Simulation summary

crystal  system  method  remark  maximum pull-back force F_max(AlF₂) [eV/Å]  upward displacement of the AlF₂ at maximum restoring force [Å]  polar ejection angle θ of AlF₂ at the moment of escape [°]  translational kinetic energy of AlF₂ parallel to the surface at the moment of escape [eV]  KE_rot + KE_vib of AlF₂ as it clears the surface [eV]  total kinetic energy of the slab atoms at the moment the AlF₂ comes clear [eV]
rearranged form of amorphous Al2O3 with F, then modified (O replaced by 2 F: 0.9 per nm²)  recoil ejection of AlF2 from the surface, AlF₂ with 2 Al-O bonds to the surface given 15.64 eV of translational energy straight out along the normal, its Al starting 1.32 Å under the highest atom, single run in a 1.11 nm² cell at 0 K  r2SCAN molecular dynamics  a learned potential made the glass  4.13  3.30  64  1.97  0.31  1.99